Computed values

| Compound | Space group | Method | Result |
|---|---|---|---|
| Ca2PBr(0001) slab | R-3m | r2SCAN+rVV10 | ionization potential (IP) 4.77 eV |
| InYS3 | P21/m | Boltzmann equation in r2SCAN | fraction of the phonon thermal conductivity carried by interband tunneling at room temperature (r2SCAN BTE) 9.83 %; lattice thermal conductivity anisotropy κ_max/κ_min at room temperature (r2SCAN) 1.87; smallest principal value of the lattice thermal conductivity tensor at room temperature calculated with the r²SCAN functional 1.22 W/m-K; mode-averaged phonon linewidth normalized by frequency at room temperature with the r2SCAN meta-GGA 5.0 %; r2SCAN BTE lattice thermal conductivity at room temperature, averaged over x, y and z 1.72 W/m-K |
| Fe2Ni3 | I4/mmm | r2SCAN, at 300 K with vibrations | equilibrium volume at room temperature (r2SCAN + phonons) 11.17 Å³/atom |
| Cd5TeS4 | I-4 | r2SCAN+rVV10 | formation energy -0.72 eV atom⁻¹ |
| Bi3YTe6 | R3m | Boltzmann equation in r2SCAN+rVV10 | fraction of the phonon thermal conductivity carried by interband tunneling at room temperature (r2SCAN BTE) 7.64 %; mean ratio of phonon line width to phonon frequency at room temperature (DFT-BTE, r2SCAN) 1.96 %; r2SCAN BTE lattice thermal conductivity at room temperature, averaged over x, y and z 1.44 W/m-K |
| Y2MgTe4 | Fd-3m | HSE | formation energy -1.49 eV atom⁻¹ |
| InFe3Si2 | P6/mmm | r²SCAN | net spin moment 0.00 μB/atom |
| Y3VO6 | Ia-3 | r2SCAN+U, with HSE06's ε∞ | highest Γ-point phonon frequency including LO–TO splitting 640 1/cm |
| DyCuGa3 | I-4m2 | r²SCAN | cell volume per atom 17.4 Å³/atom |
| InGeBi | Pnma | r2SCAN+rVV10 | middle principal plasma frequency normalised by the highest 0.83; α_sol (flat surface) 18 %; visible light transmission (VLT) at 200 nm film thickness 0.00 %; plasmonic figure of merit −ε′/ε″ at 555 nm 1.28; reflectance (555 nm) 81 %; difference in %R between polarizations (λ = 555 nm) 2 points |
| Hf3C2As | P63/mmc | r2SCAN, from the optical spectrum | plasma frequency ωp of the free electrons 4.42 eV |
| Sc5N4 | I4/m | r²SCAN | net spin moment 0.00 μB/atom |